First-principles data

formula	case	functional	remark	result
clean (0001) facet of Ru	reaction Ru(cymene)(chd) → C16H21Ru* + H* (by C-H scission; Ru(cymene)(chd) = (1,3-cyclohexadiene)(p-cymene)ruthenium), 1.01 nm² cell, gas at 10 Pa	transition-state theory on rev-vdW-DF2//r2SCAN+rVV10	this method missed its lab check on sticking probabilities; a higher saddle may lie on the way; crowded by its periodic images; with estimated vibrations	log10 k_r (reverse reaction, k_r in s⁻¹) at 250 °C 4.0; log10 of the reactive sticking coefficient at 250 °C 0.0
a-Al2O3 slab with 7.2 surface OH per nm²	reaction O-H* + WF6 → O-WF5* + HF, 1.11 nm² cell, gas at 10 Pa	transition-state theory on rev-vdW-DF2//r2SCAN+rVV10	this method missed its lab check on sticking probabilities; a higher saddle may lie on the way; one patch of a glass that a learned potential made; other bonds change too; the slab has a lower form	log10 k_r (reverse reaction, k_r in s⁻¹) at 250 °C 7.8; log10 of the reactive sticking coefficient at 250 °C -1.1
clean TiN(100)	reaction HfCl4 → HfCl3* + Cl* at a full inhibitor layer of bis(dimethylamino)dimethylsilane (bound by SiMe2(NMe2)2 → SiC4H12N* + C2H6N*; 1.1 per nm²), 1.78 nm² cell, gas at 10 Pa	transition-state theory on r2SCAN+rVV10	not checked against measurements; includes a rearrangement of the surface; its electronic state is in doubt; other bonds change too; with estimated vibrations	log10 k_r (reverse reaction, k_r in s⁻¹) at 250 °C 9.6
clean (110) facet of Mo	reaction MoO2(acac)2 → C10H13MoO6* + H* (by C-H scission; MoO2(acac)2 = bis(acetylacetonato)dioxomolybdenum) at a full inhibitor layer of butanethiol (bound by BuSH → C4H9S* + ½ H2; 5.9 per nm²), less one molecule per cell,, 1.54 nm² cell, gas at 10 Pa	transition-state theory on r2SCAN+rVV10	not checked against measurements; a product has no bond to the surface, and might desorb; an unconfirmed saddle; with estimated vibrations	log10 k_r (reverse reaction, k_r in s⁻¹) at 250 °C 5.4
clean (111) facet of Cu	reaction [C6H3N3]H* + RuO4 → [C6H3N3]ORuO2(OH)* at a full inhibitor layer of benzotriazole (bound by benzotriazole → C6H4N3* + ½ H2; 4.7 per nm²), 1.48 nm² cell, gas at 10 Pa	transition-state theory on rev-vdW-DF2//r2SCAN+rVV10	not checked against measurements; from a constrained structure, not a true saddle; with estimated vibrations	log10 k_r (reverse reaction, k_r in s⁻¹) at 250 °C -2.8; log10 of the reactive sticking coefficient at 250 °C -5.4
clean (110) facet of W	reaction Hf(NMe2)4 → C8H23HfN4* + H* (by C-H scission; Hf(NMe2)4 = tetrakis(dimethylamido)hafnium) at a full inhibitor layer of butanal (bound by butanal → C4H7O* + ½ H2; 4.0 per nm²), 1.48 nm² cell, gas at 10 Pa	transition-state theory on optB88-vdW//r2SCAN+rVV10	not checked against measurements; a product has no bond to the surface, and might desorb; an unconfirmed saddle; with estimated vibrations	log10 k_r (reverse reaction, k_r in s⁻¹) at 250 °C 5.3
a-HfO2 slab with 6.7 surface OH per nm²	reaction O-H* + WF6 → O-WF5* + HF, 1.19 nm² cell, gas at 10 Pa	transition-state theory on ωB97M-V//r2SCAN+rVV10	r2SCAN+rVV10 missed its lab check on sticking probabilities; a higher saddle may lie on the way; a lower path may exist; one patch of a glass that a learned potential made	log10 k_r (reverse reaction, k_r in s⁻¹) at 250 °C 7.5; log10 of the reactive sticking coefficient at 250 °C 0.0